Calculated properties

When the reaction Hhfac → hfac* + H* (by O-H scission; Hhfac = hexafluoroacetylacetone (enol)) on clean W(110) surface (lateral cell area: 1.13 nm²) is calculated with r²SCAN+rVV10, the Bader charge of the reacting W atom at the transition state is 0.36 e and the Bader charge of the reacting H atom at the transition state is 0.32 e.